Simulation summary

1. monoclinic potassium hexachlorohafnate(IV) (K2HfCl6) (#14): r²SCAN+rVV10 CBM effective mass 3.70 m₀
2. monoclinic CuCaAs2O7 (#14): r²SCAN+U zz component of the Ca electric-field-gradient tensor in its principal axis system 2.84 ×10²¹ V/m², quadrupole asymmetry parameter for calcium 0.91, modulus of the calcium nuclear quadrupole coupling e²Qq/h 2.80 MHz, highest nuclear quadrupole resonance frequency of calcium 0.546 MHz, zz component of the Cu electric-field-gradient tensor in its principal axis system -18.2 ×10²¹ V/m², quadrupole asymmetry parameter for copper 0.33
3. monoclinic PbRbSbO4 (#11): HSE calculated electronic band gap 4.21 eV
4. tetragonal AlWV2 (#123): r²SCAN absorption cross section per unit volume of a small sphere in water from 400 to 700 nm 9.6 μm²/μm³, absorption cross section per unit volume of a small sphere in water from 700 to 1350 nm 4.1 μm²/μm³
5. monoclinic C17H16N4 (#7): r²SCAN+rVV10 B0 12 GPa
6. jeremejevite Al6B5O15F3: r²SCAN mean net atomic charge of Al from Bader analysis 2.61 e, mean net atomic charge of B from Bader analysis 2.43 e, mean net atomic charge of O from Bader analysis -1.67 e, mean net atomic charge of F from Bader analysis -0.90 e
7. K2ZnCl4 (Pnma): r²SCAN+rVV10 a-axis electron effective mass 0.44 m₀, electron m* (∥ b) 0.45 m₀, me*[001] 0.49 m₀
8. rhombohedral VSrLi3N3 (#148): r²SCAN electron effective mass in the ab plane 3.7 m₀, me*[001] 5.5 m₀
9. tetragonal AlTaSc (#129): r²SCAN orbital-resolved DOS at EF for Sc 3d (eV⁻¹ per Sc atom) 0.61, orbital-resolved DOS at EF for Ta 5d (eV⁻¹ per Ta atom) 0.56, orbital-resolved DOS at EF for Al 3p (eV⁻¹ per Al atom) 0.25
10. orthorhombic Ru2CeCP (#63): r²SCAN zz component of the Ru electric-field-gradient tensor in its principal axis system 3.02 ×10²¹ V/m², quadrupole asymmetry parameter for ruthenium 0.91, modulus of the ruthenium nuclear quadrupole coupling e²Qq/h 33.6 MHz, highest nuclear quadrupole resonance frequency of ruthenium 9.02 MHz, zz component of the C electric-field-gradient tensor in its principal axis system -2.67 ×10²¹ V/m², quadrupole asymmetry parameter for carbon 0.36
11. Dy2Ni12P7 (P-6): r²SCAN unscreened plasma energy of the conduction electrons 1.92 eV, minimum unscreened ħω_p over polarizations 1.22 eV, lowest volume plasmon energy Ep 19.85 eV, plasmonic FOM (−Re ε/Im ε) at 633 nm 0.00, solar absorptivity of the opaque material 46 %, T_vis of a 10 nm film 33 %
12. orthorhombic SnAg2BaTe4 (#23): r²SCAN+rVV10 absorption cross section per unit volume of a small sphere in water from 400 to 700 nm 7.8 μm²/μm³, absorption cross section per unit volume of a small sphere in water from 700 to 1350 nm 1.1 μm²/μm³